Computed values

Formula	Space group	Case	Theory	Mean outward displacement of first-shell atoms from the defect site [angstrom]	Maximum host-atom displacement Δr_max [angstrom]
ZnTa2N4	Fd-3m, No. 227	neutral tantalum-site vacancy, 28-atom supercell	r2SCAN	0.202	0.214
W3MoC4	P-6m2, No. 187	neutral molybdenum-site vacancy, 32-atom supercell	r2SCAN	0.089	0.099
LuScHfO5	Cmc21, No. 36	neutral antisite hafnium on the scandium sublattice, 32-atom supercell	r2SCAN	-0.031	0.049
Rb5NaO2Te	P4/mmm, No. 123	neutral antisite tellurium on the sodium sublattice, 36-atom supercell	r2SCAN	-0.009	0.124
Hf6Zr2N	Fm-3m	neutral Zr vacancy, 36-atom cell	r2SCAN	0.029	0.054
SnSiGe2	P3m1	neutral Si-on-Ge antisite (site 4 of 4), 32-atom cell	r2SCAN	-0.037	0.041
Ga5AlN6	Pm	neutral N vacancy (site 6 of 6), 24-atom cell	r2SCAN	-0.063	0.097
HfZrTi2As2	I4mm, No. 107	neutral antisite arsenic on the zirconium sublattice, 30-atom supercell	r2SCAN	0.032	0.065